r2SCAN+rVV10 predicts that triclinic C10H13NO4 in P-1, triclinic has a volume of 8.3 Å³ per atom.

r2SCAN gives orthorhombic La3NiSi3 in Imm2, orthorhombic a V_zz(Ni) of 7.17 ×10²¹ V/m², a η_Q(Ni) of 0.48, an absolute value of eQV_zz/h at the nickel nucleus of 28.1 MHz and a highest Ni NQR frequency of 14.6 MHz.

r2SCAN gives trigonal Rb3Li2AgF9 in P-3m1, trigonal an Ag 4d PDOS at E_F (states/eV/Ag atom) of 2.13 and a F 2p PDOS at E_F (states/eV/F atom) of 0.46.

r2SCAN+rVV10 predicts that BaZnSe2 in Pnma has an effective mass of electrons along the crystallographic b axis of 0.21 m₀, a m_e* along c of 1.1 m₀ and an effective electron mass in the a direction of 1.5 m₀.

r2SCAN gives Ti6Ru5Ir in Immm an average interband contribution to Im(ε) in the 800–2500 nm range of 24.

r2SCAN predicts that Hf2WIn in P4/mmm has a density of states at the Fermi energy including spin-orbit interaction of 0.48 per eV per atom.

r2SCAN gives Nb6Mo5Ga in Immm a L* value of 82, a CIELAB red-green coordinate a* of 1, a CIE 1976 b* coordinate of 4 and a CIELAB chroma C* of 4.

r2SCAN predicts that V2RhAu in P4/mmm has an interband ε_2 at 3 eV of 20 and an interband ε_2 at 5 eV of 7.5.

r2SCAN+rVV10 predicts that CsKCuAs in P21/m has a minimum Cu–As interatomic distance of 2.32 Å, a minimum K–As interatomic distance of 3.33 Å and a minimum Cs–Cu interatomic distance of 3.54 Å.

r2SCAN predicts that tetragonal MgIr4Ge6 in I-42m, tetragonal has a ρ × λ (worst axis) of 143 ×10⁻¹⁶ Ω m².

r2SCAN predicts that Hf2RuAu6 in C2/m has a mean Bader charge on hafnium atoms of 1.85 e, a mean Bader charge on ruthenium atoms of -0.52 e and a mean Bader charge on gold atoms of -0.53 e.

r2SCAN gives orthorhombic Ca3IrGa2 in Pnma, orthorhombic an ω_p of 2.88 eV, a root-mean-square Fermi velocity of 3.61 ×10⁵ m/s, a figure of merit ρ_0λ of 24.1 ×10⁻¹⁶ Ω m², an ω_p,min of 1.43 eV, a maximum plasma frequency of 4.48 eV and a resistivity–mean free path product along the best axis of 10.9 ×10⁻¹⁶ Ω m².

r2SCAN shifted to the HSE06 gap with spin–orbit coupling predicts that monoclinic BiScSe3 in P21/m, monoclinic has a calculated onset energy in excess of the band gap E_g of 0.39 eV, an absorption threshold for vertical transitions at α = 10 μm⁻¹ of 1.84 eV, an α_direct at λ = 589 nm of 16 per μm and an ideal solar cell efficiency for a 0.5 μm thick absorber with direct absorption only of 21.1 %.

r2SCAN+rVV10 gives triclinic AgGaIBr3 in P1, triclinic an I 5p-band center vs. VBM (occupied states) of -1.49 eV, a Br 4p electron count per atom (filled states) of 5.3 and a Br 4p-band center vs. VBM (occupied states) of -2.15 eV.

r2SCAN gives monoclinic Ti4Au3Al2 in C2/m, monoclinic a log-log slope of magnetic moment versus volume of 4.52 and a bulk modulus under hydrostatic loading of 125 GPa.

r2SCAN+rVV10 gives monoclinic Tl2GeCl2F4 in C2/m, monoclinic a volume of 19.0 Å³ per atom.

r2SCAN+U gives rhombohedral Ag2Mn(BO3)2 in R-3, rhombohedral a V_zz(B) of 2.78 ×10²¹ V/m², a η_Q(B) of 0.00, an absolute value of eQV_zz/h at the boron nucleus of 2.73 MHz, a highest B NQR frequency of 1.37 MHz, a V_zz(O) of -8.03 ×10²¹ V/m² and a η_Q(O) of 0.77.

r2SCAN predicts that orthorhombic CuAu14In in Amm2, orthorhombic has a density of states at the Fermi energy including spin-orbit interaction of 0.32 per eV per atom.

HSE06 gives MgMo2O7 in P21/c a calculated E_g of 5.11 eV.

r2SCAN predicts that monoclinic Au6AlGe2 in C2/m, monoclinic has an absolute value of eQV_zz/h at the germanium nucleus of 27.9 MHz and a highest Ge NQR frequency of 4.36 MHz.

r2SCAN+rVV10 predicts that orthorhombic BaAu2SbSe4 in I222, orthorhombic has a net magnetization of 0.043 T and a spin polarization of the density of states at the Fermi level of 15 %.

r2SCAN+rVV10 gives monoclinic InGa2Br8 in C2/m, monoclinic a magnetic moment per atom of 0.00 μB/atom.

r2SCAN gives tetragonal Sr2CuGa7 in P-4m2, tetragonal an ω_p of 4.63 eV, a root-mean-square Fermi velocity of 7.32 ×10⁵ m/s, a figure of merit ρ_0λ of 17.9 ×10⁻¹⁶ Ω m², an ω_p,min of 3.12 eV, a maximum plasma frequency of 5.22 eV and a resistivity–mean free path product along the best axis of 14.6 ×10⁻¹⁶ Ω m².

r2SCAN gives hexagonal Mg5Pt in P-62m, hexagonal a C_abs/V of a small sphere in water (400–700 nm) of 13 μm²/μm³ and a C_abs/V of a small sphere in water (700–1350 nm) of 4.9 μm²/μm³.